DFT results

orthorhombic YPdSi (Pmmn) by Meep, on r²SCAN => extinction ratio of the wire grid at 248 nm 31.2 dB, wire-grid polarizer transmittance at 248 nm 45 %
hexagonal SrAgAs (P6_3/mmc), gap: own, wavelength: 248, period: 100, width: 30, height: 150 by Meep, on r²SCAN with the gap of ABINIT's r²SCAN => extinction ratio of the wire grid at 248 nm 23.8 dB, wire-grid polarizer transmittance at 248 nm 44 %
rhombohedral In3Te2 (R-3m) by Meep, on r²SCAN+rVV10 => extinction ratio of the wire grid at 248 nm 17.4 dB, wire-grid polarizer transmittance at 248 nm 44 %
rhombohedral Cr8Tc (R-3), gap: HSE06, wavelength: 248, period: 100, width: 30, height: 150 by Meep, on r²SCAN => extinction ratio of the wire grid at 248 nm 29.6 dB, wire-grid polarizer transmittance at 248 nm 59 %
tetragonal La2ZnSnBi3 (P-4m2), gap: HSE06, wavelength: 248, period: 100, width: 30, height: 150 by Meep, on PBEsol => extinction ratio of the wire grid at 248 nm 23.2 dB, wire-grid polarizer transmittance at 248 nm 51 %
orthorhombic Ba7Tl3O2 (Cmmm) by Meep, on r²SCAN+rVV10 => extinction ratio of the wire grid at 248 nm 12.4 dB, wire-grid polarizer transmittance at 248 nm 37 %
rhombohedral tetraaluminium tricarbide, gap: HSE06, wavelength: 248, period: 100, width: 30, height: 300 by Meep, on r²SCAN with the gap of HSE06 => extinction ratio of the wire grid at 248 nm 33.0 dB, wire-grid polarizer transmittance at 248 nm 2 %
orthorhombic Sn3Te2Se (Pnma) by Meep, on r²SCAN+rVV10 with the gap of HSE06 => extinction ratio of the wire grid at 248 nm 25.3 dB, wire-grid polarizer transmittance at 248 nm 51 %
Ti3Re2Pd (P4/mmm) by Meep, on r²SCAN => extinction ratio of the wire grid at 248 nm 31.8 dB, wire-grid polarizer transmittance at 248 nm 55 %
Ba3Ir2O9 (R-3m), gap: own, wavelength: 248, period: 100, width: 30, height: 150 by Meep, on r²SCAN => extinction ratio of the wire grid at 248 nm 19.0 dB, wire-grid polarizer transmittance at 248 nm 53 %
orthorhombic dysprosium ferrite (Pnma), gap: own, wavelength: 248, period: 100, width: 30, height: 150 by Meep, on r²SCAN+U => extinction ratio of the wire grid at 248 nm 13.2 dB, wire-grid polarizer transmittance at 248 nm 55 %
trigonal La3Sb2S (P-3m1) by Meep, on r²SCAN+rVV10 => extinction ratio of the wire grid at 248 nm 32.0 dB, wire-grid polarizer transmittance at 248 nm 44 %